Simulation summary

At the GGA-PBEsol level, a neutral Sr antisite on the Ba site in BaSrGe2O6 (space group P4/mmm) (40-atom supercell, elemental reference states) shows a defect formation energy of -0.6 eV.

According to SevenNet-l3i5 (machine-learned potential), a neutral vacancy on the vanadium sublattice (site 1 of 2) in VSiC2 (space group P3m1) (32-atom supercell, elemental reference states) has a defect formation energy of 3.9 eV.

At the GGA-PBE level, a neutral vacancy on the Au sublattice in A15 Zr3Au (Zr-rich limit, 32-atom supercell) shows a defect formation energy of 2.7 eV.

According to r²SCAN+rVV10, a neutral vacancy on the Te sublattice (next to 2 Ti and 1 Zr) in ZrTi2SnTe8 (space group P2/m) (24-atom supercell, elemental reference states) (remark: doubtful: it includes the strain energy of another functional's geometry) has a defect formation energy of 1.7 eV.